{"formula": "AlGaSeS", "case": "freestanding sheet", "xc": "HSE", "remark": "doubtful", "EA [eV]": 3.27}
{"formula": "tetragonal perovskite PTO", "case": "Hf_Ti defect, 1/6 substitution", "xc": "PET-OMAD-S (machine-learned potential)", "ΔE_sub [eV]": -0.98}
{"formula": "(010)-oriented InGaAl2Sb4 surface", "sg": "Cm", "case": "film thickness 6.6 Å", "xc": "HSE", "E_vac − E_VBM [eV]": 5.17}
{"formula": "Hf2Ti4C3N3", "sg": "Cm", "case": "Fe_Ti defect (site 1 of 4), 12.5% Fe substitution", "xc": "DFT-LDA", "density of states within about 0.4 eV of the Fermi energy [states/eV per atom]": 0.360}